Computed values

At the AM05 level, wurtzite InN (space group No. 186) shows a ΔHf of -0.1 eV per atom. Experiment gives it a formation enthalpy of -4.6 kcal/mol (wurtzite, 298 K).

According to PBE+D3, indium gallium phosphide (InGa2P3) (space group No. 21) (remark: doubtful: it includes the strain energy of another functional's geometry) has a ΔHf of -0.4 eV per atom.

According to DFT (PBEsol), Ba3In2O5F2 (space group I4/mmm) has a ΔHf of -2.6 eV per atom.

According to LAK, InPbSi (space group P63/mmc) (remark: doubtful: it includes the strain energy of another functional's geometry) has a ΔHf of 0.6 eV per atom.

According to DFT (PBE), gallium aluminum nitride (GaAl5N6) (space group No. 155) has a ΔHf of -1.1 eV per atom.

At the SevenNet-0 (machine-learned potential) level, gallium aluminum nitride (GaAl3N4) (space group No. 9) shows a ΔHf of -1.2 eV per atom.

At the r2SCAN meta-GGA level, bismuth phosphide (BiP) (space group No. 160) shows a ΔHf of 0.1 eV per atom.

At the MACE-MPA-0 (machine-learned potential) level, Ga2AsBi (space group No. 160) shows a ΔHf of -0.1 eV per atom.